Simulation summary

We ran r2SCAN on triclinic Zn3Li10Ge4O16 (P1) and found that its number of electrons in occupied 3d states per Zn atom is 9.9, its occupied Zn 3d band centre relative to the VBM is -3.86 eV, its number of electrons in occupied 4s states per Ge atom is 0.5, its occupied Ge 4s band centre relative to the VBM is -6.48 eV, its number of electrons in occupied 4p states per Ge atom is 1.0 and its occupied Ge 4p band centre relative to the VBM is -3.52 eV.
We ran r2SCAN+U on monoclinic VNbO4 (C2) and found that its number of electrons in occupied 4d states per Nb atom is 2.5, its occupied Nb 4d band centre relative to the VBM is -6.22 eV, its number of electrons in occupied 3d states per V atom is 3.1, its occupied V 3d band centre relative to the VBM is -2.58 eV, its number of electrons in occupied 2p states per O atom is 4.9 and its occupied O 2p band centre relative to the VBM is -4.74 eV.
When triclinic TiHg2RbBr8 (P-1) is calculated with r2SCAN+U+rVV10, the number of electrons in occupied 4p states per Rb atom is 6.0, the occupied Rb 4p band centre relative to the VBM is -9.99 eV, the number of electrons in occupied 5d states per Hg atom is 10, the occupied Hg 5d band centre relative to the VBM is -6.40 eV, the number of electrons in occupied 3d states per Ti atom is 2.5 and the occupied Ti 3d band centre relative to the VBM is -1.87 eV.
When hexagonal CuNiLa (P-6m2) is calculated with r2SCAN, the number of electrons in occupied 5d states per La atom is 2.3, the centroid of the occupied La 5d PDOS (E_F = 0) is -2.42 eV, the number of electrons in occupied 4f states per La atom is 0.2, the centroid of the occupied La 4f PDOS (E_F = 0) is -1.86 eV, the number of electrons in occupied 3d states per Ni atom is 8.9 and the centroid of the occupied Ni 3d PDOS (E_F = 0) is -1.58 eV.
When monoclinic In5Mg6Ge (P2/m) is calculated with r2SCAN, the number of electrons in occupied 5s states per In atom is 1.5, the centroid of the occupied In 5s PDOS (E_F = 0) is -5.47 eV, the number of electrons in occupied 5p states per In atom is 2.8, the centroid of the occupied In 5p PDOS (E_F = 0) is -3.07 eV, the number of electrons in occupied 4s states per Ge atom is 1.8 and the centroid of the occupied Ge 4s PDOS (E_F = 0) is -8.01 eV.
We ran r2SCAN on cubic GaCuIrTa (F-43m) and found that its number of electrons in occupied 5d states per Ta atom is 4.0, its occupied Ta 5d band centre relative to the VBM is -3.15 eV, its number of electrons in occupied 5d states per Ir atom is 7.9, its occupied Ir 5d band centre relative to the VBM is -3.56 eV, its number of electrons in occupied 3d states per Cu atom is 9.7 and its occupied Cu 3d band centre relative to the VBM is -3.33 eV.
When tetragonal GaNb5P2 (I4/mcm) is calculated with r2SCAN, the number of electrons in occupied 3p states per P atom is 3.4 and the centroid of the occupied P 3p PDOS (E_F = 0) is -5.31 eV.
When tetragonal Ga2Pd2Sr (P4/nmm) is calculated with r2SCAN, the number of electrons in occupied 4d states per Pd atom is 9.4, the centroid of the occupied Pd 4d PDOS (E_F = 0) is -3.38 eV, the number of electrons in occupied 4s states per Ga atom is 1.3, the centroid of the occupied Ga 4s PDOS (E_F = 0) is -6.43 eV, the number of electrons in occupied 4p states per Ga atom is 2.2 and the centroid of the occupied Ga 4p PDOS (E_F = 0) is -2.68 eV.
We ran r2SCAN+rVV10 on hexagonal RbCsSe2 (P-62m) and found that its number of electrons in occupied 5p states per Cs atom is 6.0, its occupied Cs 5p band centre relative to the VBM is -8.29 eV, its number of electrons in occupied 4p states per Rb atom is 6.0, its occupied Rb 4p band centre relative to the VBM is -10.94 eV, its number of electrons in occupied 4p states per Se atom is 4.8 and its occupied Se 4p band centre relative to the VBM is -1.60 eV.
When monoclinic CeRb2CsF6 (P2_1/c) is calculated with r2SCAN+U, the number of electrons in occupied 4f states per Ce atom is 1.2, the occupied Ce 4f band centre relative to the VBM is -0.48 eV, the number of electrons in occupied 2p states per F atom is 5.7 and the occupied F 2p band centre relative to the VBM is -5.25 eV.
When monoclinic ZrPu2Cs3Se6 (C2/m) is calculated with r2SCAN+rVV10, the number of electrons in occupied 4p states per Se atom is 4.7 and the centroid of the occupied Se 4p PDOS (E_F = 0) is -3.49 eV.
When CaPuGe2O7 (C2) is calculated with r2SCAN+U, the number of electrons in occupied 4p states per Ge atom is 1.0, the occupied Ge 4p band centre relative to the VBM is -4.38 eV, the number of electrons in occupied 2p states per O atom is 5.0 and the occupied O 2p band centre relative to the VBM is -2.66 eV.
When monoclinic MgCeK2S4 (P2/m) is calculated with r2SCAN+rVV10, the number of electrons in occupied 3p states per K atom is 6.0, the occupied K 3p band centre relative to the VBM is -12.66 eV, the number of electrons in occupied 5d states per Ce atom is 2.2, the number of electrons in occupied 4f states per Ce atom is 1.0, the occupied Ce 4f band centre relative to the VBM is -0.58 eV and the number of electrons in occupied 3p states per S atom is 4.9.
We ran r2SCAN on BaZnGa6 (P4/mmm) and found that its number of electrons in occupied 5p states per Ba atom is 5.9, its centroid of the occupied Ba 5p PDOS (E_F = 0) is -13.66 eV, its number of electrons in occupied 3d states per Zn atom is 9.9, its centroid of the occupied Zn 3d PDOS (E_F = 0) is -7.86 eV, its number of electrons in occupied 4s states per Ga atom is 1.2 and its centroid of the occupied Ga 4s PDOS (E_F = 0) is -6.41 eV.
We ran r2SCAN+U on tetragonal Cr3YBa2O8 (P4/mmm) and found that its number of electrons in occupied 5p states per Ba atom is 5.8, its centroid of the occupied Ba 5p PDOS (E_F = 0) is -11.55 eV, its number of electrons in occupied 4d states per Y atom is 1.2, its centroid of the occupied Y 4d PDOS (E_F = 0) is -4.82 eV, its number of electrons in occupied 3d states per Cr atom is 4.1 and its centroid of the occupied Cr 3d PDOS (E_F = 0) is -3.16 eV.
We ran r2SCAN on monoclinic Os2Y5O12 (C2/m) and found that its number of electrons in occupied 4d states per Y atom is 1.2, its occupied Y 4d band centre relative to the VBM is -3.88 eV, its number of electrons in occupied 5d states per Os atom is 5.5, its occupied Os 5d band centre relative to the VBM is -4.75 eV, its number of electrons in occupied 2p states per O atom is 4.9 and its occupied O 2p band centre relative to the VBM is -3.86 eV.
When monoclinic ScCeRbCl6 (C2/c) is calculated with r2SCAN+U, the number of electrons in occupied 3d states per Sc atom is 1.5, the occupied Sc 3d band centre relative to the VBM is -3.71 eV, the number of electrons in occupied 3p states per Cl atom is 5.5 and the occupied Cl 3p band centre relative to the VBM is -5.51 eV.
When BaCuPuO5 (C2/c) is calculated with r2SCAN+U, the number of electrons in occupied 5p states per Ba atom is 5.9, the occupied Ba 5p band centre relative to the VBM is -10.93 eV, the number of electrons in occupied 3d states per Cu atom is 9.2, the occupied Cu 3d band centre relative to the VBM is -2.14 eV, the number of electrons in occupied 6d states per Pu atom is 1.6 and the occupied Pu 6d band centre relative to the VBM is -3.85 eV.
We ran r2SCAN on orthorhombic Al2GaIr2NiTi3 (Amm2) and found that its number of electrons in occupied 4s states per Ga atom is 1.2, its centroid of the occupied Ga 4s PDOS (E_F = 0) is -7.20 eV, its number of electrons in occupied 4p states per Ga atom is 2.5, its centroid of the occupied Ga 4p PDOS (E_F = 0) is -3.43 eV, its number of electrons in occupied 3p states per Al atom is 2.5 and its centroid of the occupied Al 3p PDOS (E_F = 0) is -3.42 eV.
When tetragonal GaIrZr4 (P4/mcc) is calculated with r2SCAN, the number of electrons in occupied 4p states per Ga atom is 2.5 and the centroid of the occupied Ga 4p PDOS (E_F = 0) is -2.12 eV.
We ran r2SCAN+rVV10 on C9H10N6O9Zn (P-1) and found that its number of electrons in occupied 2p states per N atom is 2.8, its occupied N 2p band centre relative to the VBM is -5.48 eV, its number of electrons in occupied 1s states per H atom is 0.6 and its occupied H 1s band centre relative to the VBM is -6.25 eV.
When monoclinic Li2FeS2O8 (P2_1/c) is calculated with r2SCAN+U, the number of electrons in occupied 3d states per Fe atom is 6.2, the occupied Fe 3d band centre relative to the VBM is -3.27 eV, the number of electrons in occupied 3p states per S atom is 1.2, the occupied S 3p band centre relative to the VBM is -7.84 eV, the number of electrons in occupied 2p states per O atom is 5.0 and the occupied O 2p band centre relative to the VBM is -4.56 eV.
We ran r2SCAN+U on Ba2CoTeO6 (C2/m) and found that its number of electrons in occupied 5p states per Ba atom is 5.9, its occupied Ba 5p band centre relative to the VBM is -11.00 eV, its number of electrons in occupied 3d states per Co atom is 7.2, its occupied Co 3d band centre relative to the VBM is -2.74 eV, its number of electrons in occupied 5s states per Te atom is 0.7 and its occupied Te 5s band centre relative to the VBM is -9.63 eV.
We ran r2SCAN on rhombohedral InAuPtBa (R3m) and found that its number of electrons in occupied 5p states per Ba atom is 6.0, its centroid of the occupied Ba 5p PDOS (E_F = 0) is -13.87 eV, its number of electrons in occupied 5d states per Pt atom is 9.3, its centroid of the occupied Pt 5d PDOS (E_F = 0) is -2.88 eV, its number of electrons in occupied 5d states per Au atom is 9.7 and its centroid of the occupied Au 5d PDOS (E_F = 0) is -4.79 eV.